Simulation summary

In2 Sc3 Zn1 (P4/mmm, tetragonal) by GGA-PBEsol => volume 20.4 Å³ per atom
Hg4 S3 Se3 Zn2 (P3m1, trigonal), -1.5% equibiaxial strain in (0001) by PET-OMAD-S (machine-learned potential) => volume 24.4 Å³ per atom
La1 Pt1 Sc1 Si2 (I-4m2, tetragonal) by LAK (remark: doubtful: it includes the strain energy of another functional's geometry) => energy of formation -1.02 eV per atom
Sn1 Ti2 Zn1 (I-4m2, tetragonal) by r²SCAN => volume 17.4 Å³ per atom
Sr2CdBr6 (P-31m), at 1.5 GPa by SCAN+rVV10 => calculated band gap 3.51 eV
Al1 La2 Lu1 O6 (P21/c, monoclinic), keeping the La2LuScO6 lattice by PBE0 => calculated band gap 6.81 eV
Ga1 O4 V1 (P2/c, monoclinic) by TPSSh => calculated smallest direct gap 2.390 eV
Ba2 F2 Fe1 O2 (I4/mmm, tetragonal) by HSE06 (remark: without LO-TO splitting) => top optical phonon 398 cm⁻¹
Pt1 Ta1 (P4/mmm, tetragonal) by PBEsol+SOC => energy of formation -0.64 eV per atom
Ag2 Al1 B1 S4 (I-4, tetragonal) by PET-OMat-S (machine-learned potential) => bulk modulus 75 GPa
MgBeZn2S4 (R3m) by r²SCAN => lowest optical phonon at the zone centre (negative if imaginary) 58.87 cm⁻¹, lattice thermal conductivity across the c axis at 300 K 12.35 W/(m K)
Bi1 Cd1 Na1 (F-43m, cubic) by MACE-MPA-0 (machine-learned potential) (remark: without LO-TO splitting) => top optical phonon 145 cm⁻¹